Computed values

[r2SCAN on HSE06 geometries] wurtzite GaN (P63mc), Ga on N's site, charge +1, spin 3/2, about C3v symmetry, nucleus: Ga with 4 N at 1.92 to 1.96 Å, 4.94 Å from the atom with the most spin, mean of 3 alike (remark: the isotropic part lacks core polarization; in a test radical the isotropic part was over 25% off the all-electron value): isotropic hyperfine parameter a(⁶⁹Ga) = 8.40 MHz, ⁶⁹Ga anisotropic hyperfine parameter b (A∥ = a + 2b) = 1.51 MHz
[DD-PBE0 on HSE06 geometries] beta-gallium sesquioxide, Cr on the Ga site, charge +2, spin 1/2, on the Ga site with 4 O at a mean 1.84 Å, about Cs symmetry, nucleus: Ga with 6 O at 1.91 to 2.13 Å, 3.44 Å from the atom with the most spin, mean of 2 alike (remark: the isotropic part lacks core polarization): isotropic hyperfine parameter a(⁶⁹Ga) = 27.3 MHz, ⁶⁹Ga anisotropic hyperfine parameter b (A∥ = a + 2b) = 2.00 MHz